DFT results

cubic triniobium aluminide (Nb3Al) (space group Pm-3n, No. 223) by PBEsol + non-self-consistent spin-orbit coupling on rescaled r²SCAN geometries (remark: not checked against measurements) → area-normalized bulk ballistic conductance G_bal/A along [001] at room temperature 0.904 ×10¹⁵ S/m²
cubic AlMo3 (space group Pm-3n, No. 223) by PBEsol on rescaled r²SCAN geometries (remark: not checked against measurements) → area-normalized bulk ballistic conductance G_bal/A along [110] at room temperature 0.485 ×10¹⁵ S/m²
cubic osmium monosilicide (OsSi) (space group Pm-3m, No. 221) by PBEsol + non-self-consistent spin-orbit coupling on rescaled r²SCAN geometries (remark: not checked against measurements) → area-normalized bulk ballistic conductance G_bal/A along [100] at room temperature 0.355 ×10¹⁵ S/m²
tetragonal diplatinum silicide (Pt2Si) (space group I4/mmm, No. 139) by RPBE on rescaled r²SCAN geometries (remark: not checked against measurements) → area-normalized bulk ballistic conductance G_bal/A along [010] at room temperature 0.489 ×10¹⁵ S/m²
Re (space group P63/mmc) by PBEsol on rescaled r²SCAN geometries (remark: not checked against measurements) → area-normalized bulk ballistic conductance G_bal/A along [10-10] at room temperature 1.16 ×10¹⁵ S/m²
ScAl (space group Pm-3m) by r²SCAN (remark: not checked against measurements) → area-normalized bulk ballistic conductance G_bal/A along [011] at room temperature 0.387 ×10¹⁵ S/m²
Al2Sc (space group Fd-3m) by PBEsol on rescaled r²SCAN geometries (remark: not checked against measurements) → area-normalized bulk ballistic conductance G_bal/A along [1-10] at room temperature 0.545 ×10¹⁵ S/m²
cubic tantalum carbide (TaC) (space group Fm-3m, No. 225) by PBEsol + non-self-consistent spin-orbit coupling on rescaled r²SCAN geometries (remark: not checked against measurements) → area-normalized bulk ballistic conductance G_bal/A along [1-10] at room temperature 1.08 ×10¹⁵ S/m²
W2N (space group I41/amd) by PBEsol + non-self-consistent spin-orbit coupling on rescaled r²SCAN geometries (remark: not checked against measurements) → area-normalized bulk ballistic conductance G_bal/A along [1-1-1] at room temperature 0.808 ×10¹⁵ S/m²